MnCo₃ (101̄0) surface [#194] | r2SCAN | surface energy per unit area 1.89 J/m²
OsGeSi (211) surface [#64] | r2SCAN | surface energy per unit area 1.68 J/m²
NaTaO₂ (001) surface [#11] | r2SCAN | surface energy per unit area 0.98 J/m²
Cs₂RbKHf₂Mo₂N₈ (111) surface [#4] | r2SCAN (remark: may be polar) | surface energy per unit area 1.10 J/m²
Freon 31 (CH₂ClF) [#4], (201̄) facet | r²SCAN+rVV10 | surface energy per unit area 0.12 J/m²
WMoB₈ (202̄1) surface [#187] | r2SCAN | surface energy per unit area 2.98 J/m²
TaCuSi (101̄0) surface [#189] | r2SCAN | surface energy per unit area 2.18 J/m²
Be2BCON3 [P1], (001) surface | r²SCAN+rVV10 | surface energy per unit area 0.20 J/m²
Sc₇Ti₄N₁₂ (11̄0) surface [#2] | r2SCAN | surface energy per unit area 1.46 J/m²
CsGe2Br5 [P1], (-111) surface | r²SCAN+rVV10 | surface energy per unit area 0.18 J/m²
B₈AsP (101̄4) surface [#160] | r²SCAN+rVV10 (remark: may be polar) | surface energy per unit area 2.45 J/m²
NaSrCaGeN₃ (001) surface [#12] | r2SCAN | surface energy per unit area 1.04 J/m²